[r²SCAN] HfB₂ [P6/mmm], V_Hf–F complex, F next to 6 B and 2 Hf: energy quantum of the softest of the three localised fluorine vibrations with the host held fixed = 36 meV, energy quantum of the second-highest of the three localised fluorine vibrations with the host held fixed = 38 meV, highest F vibrational frequency ħω in the rigid-lattice approximation = 42 meV
[r²SCAN] WC [P6̄m2], fluorine hopping between interstitial positions, on the way F takes a site of C and pushes that atom out, at the highest saddle for diffusion in three dimensions, F next to 4 W and 3 C, host C displaced off the lattice sites: energy ħω of the lower of the two F modes transverse to the diffusion path (frozen lattice) = 62 meV, higher F vibrational frequency ħω normal to the jump path in a rigid host lattice = 93 meV